{"formula": "Ga₃RhY₂", "sg": "Cm, monoclinic", "xc": "WC", "remark": "doubtful: it includes the strain energy of another functional's geometry", "formation energy [eV per atom]": -0.8}
{"formula": "Ba2AlTaO6", "sg": "Fm-3m", "xc": "MACE-MPA-0 (machine-learned potential)", "formation energy [eV per atom]": -3.1}
{"formula": "Zn₂Mg₂STe₃", "sg": "Pmm2, orthorhombic", "xc": "PET-MAD-S 1.6 (machine-learned potential)", "formation energy [eV per atom]": -0.9}
{"formula": "Zr3Ti3Ge2Si", "sg": "P-62m", "xc": "DFT-PBEsol", "formation energy [eV per atom]": -0.9}
{"formula": "Mg2SiTe4", "sg": "I-42m", "xc": "DFT-r2SCAN", "formation energy [eV per atom]": -0.6}
{"formula": "Sr2CdBi2", "sg": "Cmc21", "xc": "PET-MAD-S 1.6 (machine-learned potential)", "formation energy [eV per atom]": -0.9}
{"formula": "IrLiNa₂Br₆", "sg": "P-3m1, trigonal", "xc": "rSCAN", "remark": "doubtful: it includes the strain energy of another functional's geometry", "formation energy [eV per atom]": -1.2}
{"formula": "SnZrPb2O7", "sg": "C2", "xc": "MACE-MPA-0 (machine-learned potential)", "formation energy [eV per atom]": -1.7}